Simulation summary

According to GGA-PBEsol, monoclinic BiP₆ in C2/m, #12 has a length of lattice vector a of 10.72 Å, a lattice parameter b of 3.486 Å, a c of 8.476 Å, a density of 5.096 g/cm3, an average nearest-neighbor distance of 2.361 Å and a cell angle beta (conventional cell) of 125.7 °.
According to rev-vdW-DF2, trigonal MoWSe₃Te in P3m1, #156 (-4.5% uniaxial strain along [1-100]) has a length of lattice vector a of 3.257 Å, a c of 26.84 Å, a density of 8.445 g/cm3, an average nearest-neighbor distance of 2.546 Å, a minimum first-shell coordination distance d_min of W of 2.519 Å and a first-shell W bond distance (max.) of 2.724 Å.
At the GGA-PBEsol level, monoclinic Ni₅Pd₂PtSi₈ in Pm, #6 (-4.5% biaxial strain in the (100) plane) shows a length of lattice vector a of 5.593 Å, a lattice parameter b of 3.237 Å, a c of 10.98 Å, a density of 7.736 g/cm3, an average nearest-neighbor distance of 2.287 Å and a minimum first-shell coordination distance d_min of Pt of 2.367 Å.
According to GGA-PBEsol, tetragonal Ru₂WTi in P4/mmm, #123 has a length of lattice vector a of 2.957 Å, a c of 6.547 Å, a density of 12.58 g/cm3, an average nearest-neighbor distance of 2.623 Å, a minimum first-shell coordination distance d_min of W of 2.725 Å and a first-shell W bond distance (max.) of 3.274 Å.
According to GGA-PBEsol, monoclinic CoMnAs₄ in P2/m, #10 (+2% biaxial strain in the (001) plane) has a length of lattice vector a of 5.375 Å, a lattice parameter b of 2.924 Å, a c of 5.913 Å, a density of 7.390 g/cm3, an average nearest-neighbor distance of 2.363 Å and a minimum first-shell coordination distance d_min of As of 2.362 Å.
According to GGA-PBE, Ti2HfCN2 in P3m1 (+2% uniaxial strain along [0001]) has a length of lattice vector a of 3.095 Å, a c of 15.43 Å, a density of 8.153 g/cm3, an average nearest-neighbor distance of 2.182 Å, a minimum first-shell coordination distance d_min of Ti of 2.151 Å and a first-shell Ti bond distance (max.) of 2.227 Å.
At the r²SCAN level, orthorhombic SnPt₂Si in Pmn2₁, #31 (+2% biaxial strain in the (001) plane) shows a length of lattice vector a of 3.673 Å, a lattice parameter b of 6.415 Å, a c of 5.981 Å, a density of 12.65 g/cm3, an average nearest-neighbor distance of 2.531 Å and a minimum first-shell coordination distance d_min of Pt of 2.447 Å.
According to GGA-PBE, monoclinic niobium dioxide in C2/m, #12 (-4.5% uniaxial strain along [001]) has a length of lattice vector a of 13.29 Å, a lattice parameter b of 3.920 Å, a c of 6.561 Å, a density of 5.127 g/cm3, an average nearest-neighbor distance of 1.940 Å and a minimum first-shell coordination distance d_min of O of 1.785 Å. Measurements on unstrained NbO2 (I41/a) find a density of 5.9 g/cm³ (single crystal, 293 K).
At the GGA-PBEsol level, Sc2ZrAs2S2 in Pmmm shows a length of lattice vector a of 5.165 Å, a lattice parameter b of 5.272 Å, a c of 5.301 Å, a density of 4.545 g/cm3, an average nearest-neighbor distance of 2.590 Å and a minimum first-shell coordination distance d_min of As of 2.583 Å.
According to GGA-PBEsol, monoclinic AlGa₂YN₄ in Pm, #6 (+1.6% biaxial strain in the (001) plane) has a length of lattice vector a of 5.282 Å, a lattice parameter b of 3.358 Å, a c of 5.776 Å, a density of 5.047 g/cm3, an average nearest-neighbor distance of 1.954 Å and a minimum first-shell coordination distance d_min of Y of 2.145 Å.
At the GGA-PBE level, tetragonal CoAgCaAs₂ in I4̄m2, #119 shows a length of lattice vector a of 4.184 Å, a c of 10.93 Å, a density of 6.191 g/cm3, an average nearest-neighbor distance of 2.676 Å, a minimum first-shell coordination distance d_min of Co of 2.537 Å and a first-shell Co bond distance (max.) of 2.537 Å.
According to GGA-PBEsol, tetragonal CoMoZrSi₂ in I4̄m2, #119 has a length of lattice vector a of 3.745 Å, a c of 10.61 Å, a density of 6.749 g/cm3, an average nearest-neighbor distance of 2.459 Å, a minimum first-shell coordination distance d_min of Zr of 2.887 Å and a first-shell Zr bond distance (max.) of 3.246 Å.